DFT results

Task: estimate the MACE-MPA-0 (machine-learned potential) result for Mn3MoO6 (No. 148) (remark: without LO-TO splitting).
Answer: highest phonon wavenumber at q = 0 (without LO–TO splitting) 718 1/cm

Q: What does DFT (r2SCAN) give for RuCo4 (No. 87)?
A: The magnetic moment is 1.69 μB per atom.

Task: estimate the PET-OMat-S (machine-learned potential) result for PtNiGe2 (Pm) (+1.2% biaxial strain in the (100) plane).
Answer: cell volume per atom 15.5 Å3/atom

Q: What does PET-OMat-S (machine-learned potential) give for AgCu2GaSe4 (No. 121)?
A: The min. optical phonon freq. at Γ (imag. as negative) is 53.87 1/cm.

Q: What does DFT (r2SCAN) give for CrCo3 (No. 59) (remark: doubtful)?
A: The density of electronic states g(E) within roughly 0.2 eV on either side of the Fermi level is 0.761 states/eV per atom, the spin polarization P close to the Fermi level is -36.85 %, the VRH shear modulus G is 112.2 GPa, the Hill-averaged Young's modulus is 272.3 GPa, the largest local spin magnetic moment μ_spin is 2.797 μ_B and the Hill-averaged Poisson ratio is 0.214.

Q: What does SCAN+rVV10 give for Nb5Mn4Ru (No. 123)?
A: The calculated band gap is 0.00 eV.

Task: estimate the r²SCAN+rVV10 result for PdAl2F8 (No. 12) (remark: doubtful: a missing or small moment may come from starting with too little spin, or none).
Answer: calculated band gap 0.38 eV

Task: estimate the r²SCAN+SOC result for Sr2LiAgP2 (No. 25).
Answer: calculated direct band gap 0.266 eV

Task: estimate the r²SCAN+D3(BJ) result for Bi8TeSe3P2 (Pm).
Answer: calculated band gap 0.00 eV

Q: What does r²SCAN+rVV10 give for stannite-type CuMn2InSe4 (+1% uniaxial strain along [110])?
A: The cell volume per atom is 24.4 Å3/atom.

Task: estimate the SevenNet-0 (machine-learned potential) result for Mg2ScWO6 (No. 12).
Answer: min. optical phonon freq. at Γ (imag. as negative) -51.10 1/cm

Q: What does DFT (r2SCAN) give for ZrWGe (P4/nmm)?
A: The a-axis lattice constant is 3.814 Å, the c-axis lattice parameter is 7.321 Å, the theoretical density is 10.85 g cm⁻³ and the mean NN distance is 2.729 Å.

Task: estimate the TASK result for Hf2TaSe6 (No. 12).
Answer: calculated band gap 0.00 eV

Task: estimate the revTPSS result for Ti3TaNb2GeSi2 (No. 46) (remark: doubtful: it includes the strain energy of another functional's geometry).
Answer: relative energy E_rel (reference: Amm2 ordering) -0.193 meV per atom

Task: estimate the rev-vdW-DF2 result for NbTi2SSe5 (No. 156).
Answer: density of electronic states g(E) within roughly 0.2 eV on either side of the Fermi level 0.455 states/eV per atom

Task: estimate the DFT (LDA) result for CdB2O4 (No. 87) (-1.2% uniaxial strain along [001]).
Answer: conduction-band effective mass 0.58 mₑ

Q: What does MACE-MPA-0 (machine-learned potential) give for Zr6B3N2 (C2/m) (remark: without LO-TO splitting)?
A: The highest phonon wavenumber at q = 0 (without LO–TO splitting) is 507 1/cm.

Q: What does DFT (r2SCAN) give for HfPtGe (No. 62)?
A: The VRH shear modulus G is 87.95 GPa, the Hill-averaged Young's modulus is 229.1 GPa, the Hill-averaged Poisson ratio is 0.302, the aggregate compressional wave velocity VP is 4.584 km s⁻¹, the speed of sound (shear waves, polycrystal) is 2.441 km s⁻¹ and the Debye temperature from elastic constants is 317.4 K.

Q: What does SOGGA11 give for Ag8Ge (I4/mmm)?
A: The cell volume per atom is 18.5 Å3/atom.

Task: estimate the HSEsol result for ordered Si0.25Ge0.75 (No. 156) (+1.5% biaxial strain in the (0001) plane).
Answer: calculated band gap 0.55 eV

Q: What does DFT-PBEsol give for Ni7Cu2 (No. 162) (at 4 GPa)?
A: The magnetic moment is 0.39 μB per atom.

Q: What does LMBJ give for ilmenite-type CaSnO3 (remark: doubtful)?
A: The hole effective mass mh* harmonically averaged over directions is 2.622 mₑ.

Q: What does PET-MAD-S 1.6 (machine-learned potential) give for MgZn3W4S16 (No. 5)?
A: The VRH shear modulus G is 12.98 GPa, the Hill-averaged Young's modulus is 33.37 GPa, the Hill-averaged Poisson ratio is 0.285, the aggregate compressional wave velocity VP is 3.034 km s⁻¹, the speed of sound (shear waves, polycrystal) is 1.663 km s⁻¹ and the Debye temperature from elastic constants is 198.1 K.

Task: estimate the optB88-vdW result for Cu2TeI6 (No. 148).
Answer: VRH shear modulus G 7.04 GPa, Hill-averaged Young's modulus 18.41 GPa, c11 33.06 GPa, c12 13.02 GPa and c13 9.26 GPa

Q: What does DFT (LDA) give for RhPd (No. 141)?
A: The density of electronic states g(E) within roughly 0.2 eV on either side of the Fermi level is 1.776 states/eV per atom and the average Fermi velocity is 2.951 10⁵ m/s.

Q: What does DFT (LDA) give for Hf2SnV2S10 (No. 164)?
A: The calculated band gap is 0.00 eV.

Task: estimate the DFT-PBEsol result for Ru3IrNiAl5 (P4mm).
Answer: cell volume per atom 12.9 Å3/atom

Q: What does evGW@r²SCAN give for Bi4Te4SeS (No. 10) (-2.25% uniaxial strain along [010])?
A: The calculated band gap is 0.77 eV.

Task: estimate the DFT-PBEsol result for In4HgTe3 (Fmmm).
Answer: density of electronic states g(E) within roughly 0.4 eV on either side of the Fermi level 0.536 states/eV per atom

Q: What does TM give for Pb3Cu2O5 (No. 71)?
A: The calculated band gap is 0.00 eV.

Q: What does r²SCAN+rVV10 give for Pt2Al (Pnma) (+1.5% biaxial strain in the (100) plane)?
A: The calculated band gap is 0.00 eV.

Q: What does B3PW91 give for C18H22P2O4 (P-1)?
A: The calculated band gap is 4.55 eV.